Computed values

Calculations on CaBiVO5 in Pbca with HSE06 yield an electronic dielectric constant of 3.94, a real part of the refractive index of 1.99, a Δn of 0.047, a reflectivity below the band gap of 0.109 and an electronic dipole polarizability of 14.0 Å³ per formula unit.
With r²SCAN, we obtain for perovskite HfSrS$_3$ in No. 62 an electronic dielectric constant of 7.33, an ε$_{ionic}$ of 30.9, a real part of the refractive index of 2.71, a Δn of 0.069, a reflectivity below the band gap of 0.212 and an electronic dipole polarizability of 18.9 Å³ per formula unit.
With HSE06, we obtain for Nd4FeOS6 in P63mc an electronic dielectric constant of 6.56, a real part of the refractive index of 2.56, a Δn of 0.040, a reflectivity below the band gap of 0.192 and an electronic dipole polarizability of 39.4 Å³ per formula unit.
With HSE06, we obtain for MnGdCsSe$_3$ in No. 63 an electronic dielectric constant of 4.92, a real part of the refractive index of 2.22, a Δn of 0.320, a reflectivity below the band gap of 0.143 and an electronic dipole polarizability of 24.9 Å³ per formula unit.
Calculations on InMg$_2$SbO$_6$ in No. 146 with HSE06 yield an electronic dielectric constant of 3.57, a real part of the refractive index of 1.89, a Δn of 0.008, a reflectivity below the band gap of 0.095 and an electronic dipole polarizability of 12.4 Å³ per formula unit.
With r²SCAN, we obtain for Zn2SnSiN4 in Pmn21 an electronic dielectric constant of 5.61, an ε$_{ionic}$ of 4.86, a real part of the refractive index of 2.37, a Δn of 0.070, a reflectivity below the band gap of 0.165 and an electronic dipole polarizability of 13.6 Å³ per formula unit.
Calculations on CdCa$_2$TeO$_6$ in No. 14 with r²SCAN yield an electronic dielectric constant of 3.83, an ε$_{ionic}$ of 11.2, a real part of the refractive index of 1.96, a Δn of 0.022, a reflectivity below the band gap of 0.105 and an electronic dipole polarizability of 14.8 Å³ per formula unit.
Calculations on ZnSrBaO$_3$ in No. 63 with HSE06 yield an electronic dielectric constant of 3.41, a real part of the refractive index of 1.85, a Δn of 0.100, a reflectivity below the band gap of 0.088 and an electronic dipole polarizability of 11.3 Å³ per formula unit.
Calculations on SnZnLa$_2$O$_6$ in No. 148 with r²SCAN (remark: has imaginary modes) yield an electronic dielectric constant of 4.57, a real part of the refractive index of 2.14, a Δn of 0.091, a reflectivity below the band gap of 0.132, an electronic dipole polarizability of 16.9 Å³ per formula unit and a highest infrared-active longitudinal optical mode frequency of 654 cm^-1.
With HSE06, we obtain for FeMgGeO$_4$ in No. 74 an electronic dielectric constant of 3.62, a real part of the refractive index of 1.90, a Δn of 0.027, a reflectivity below the band gap of 0.097 and an electronic dipole polarizability of 8.10 Å³ per formula unit.
With r²SCAN, we obtain for ZnMg$_5$N$_4$ in No. 59 an electronic dielectric constant of 5.29, an ε$_{ionic}$ of 8.70, a real part of the refractive index of 2.30, a Δn of 0.104, a reflectivity below the band gap of 0.155 and an electronic dipole polarizability of 17.0 Å³ per formula unit.
Calculations on Na$_3$NpO$_4$(OH)$_2$·6H$_2$O in No. 15 with HSE06 yield an electronic dielectric constant of 2.47, a real part of the refractive index of 1.57, a Δn of 0.091, a reflectivity below the band gap of 0.049 and an electronic dipole polarizability of 21.4 Å³ per formula unit.